Computed values

compound  case  method  remark  result
complex of hydrogen with silicon-site gold close to where SiO2 meets (001)-oriented Si  3.6 Å from interface 1 on the Si side  HISS  one site in one model; not checked against measurements  E_bind (isolated H atom reference, EF = E_CBM(Si), > 0 if bound) 2.24 eV
H-decorated O vacancy near the interface of amorphous Al2O3 on amorphous InGaZn4O7  0.4 angstroms inside the Al2O3 (amorphous) from interface 2  HSE06  one site in one model; the defect moves or rebonds away from this site; a lower state of another sort isn't counted; an unsure charge correction; a lower structure may be missing; the passivant doesn't stay bonded at the defect; includes a wider rearrangement of the stack; not checked against measurements  binding energy of H relative to a free H atom (positive if bound), Fermi level at the VBM of amorphous InGaZn4O7 4.84 eV; detachment energy of hydrogen as a free atom when the Fermi level lies at midgap of amorphous InGaZn4O7 3.60 eV; dissociation energy for release of a free H atom, EF = E_CBM of a-InGaZn4O7 2.36 eV
Si dangling bond (backed by two C and one O) with added H near the interface of SiO2 on 3C-SiC(001)  0.8 Å into the 3C-SiC from interface 1  r²SCAN  one site in one model; a lower structure may be missing; the same calculation in HSE06 missed its lab check  H binding energy at fixed charge state q = 0 (free-atom reference, positive = bound) 3.45 eV; binding energy (positive if bound) relative to a free H atom (Fermi level at the VBM of 3C-SiC) 2.16 eV; binding energy (positive if bound) relative to a free H atom (Fermi level at mid-gap of 3C-SiC) 3.02 eV; binding energy (positive if bound) relative to a free H atom (Fermi level at the CBM of 3C-SiC) 3.45 eV
near-interface O vacancy with incorporated H in the Si4O5N2/Si(001) stack  4.7 angstroms inside the Si4O5N2 (amorphous) from interface 1  r²SCAN  one site in one model; the defect moves or rebonds away from this site; its rebonding leaves an atom further out short of a bond; not checked against measurements  H binding energy at fixed charge state q = +1 (free-atom reference, positive = bound) 3.18 eV; dissociation energy to release a free H atom with the Fermi level at the VBM of Si (positive if bound) 3.18 eV
interfacial Al dangling bond backed by three N, with H added, in Si3N4 on the polar faces of Al0.25Ga0.75N  in the Al0.25Ga0.75N layer, 0.7 Å from its metal-polar (0001) boundary with Si3N4 (interface 1)  HISS  one site in one model; a lower structure may be missing; not checked against measurements  binding energy relative to an isolated H atom with the Fermi level at midgap of Al0.25Ga0.75N (positive = bound) 2.34 eV; energy cost of removing the bound H as a free atom with EF at the conduction band edge of Al0.25Ga0.75N 3.73 eV
N on O's site with added H near the interface of amorphous Al2O3 on amorphous InGaZnO4  6.5 Å into the amorphous InGaZnO4 from interface 1  HSE06  one site in one model; includes a wider rearrangement of the stack; the passivant doesn't stay bonded at the defect; an unsure charge correction; not checked against measurements  H binding energy at fixed charge state q = +4 (free-atom reference, positive = bound) 4.12 eV
B on Si's site with added H near the interface of pseudomorphic Si0.75Ge0.25 on Si(001)  3.4 Å from interface 1 on the Si0.75Ge0.25 side  r²SCAN  one site in one model; the passivant doesn't stay bonded at the defect; its rebonding leaves an atom further out short of a bond; not checked against measurements  H binding energy at fixed charge state q = -1 (free-atom reference, positive = bound) 0.59 eV
O on N's site with added H near the interface of pseudomorphic Al0.25Ga0.75N on GaN(0001)  4.2 Å into the GaN from interface 1, the Ga face, (0001), of GaN against Al0.25Ga0.75N  HSE06  one site in one model; not checked against measurements  H binding energy at fixed charge state q = +1 (free-atom reference, positive = bound) -0.68 eV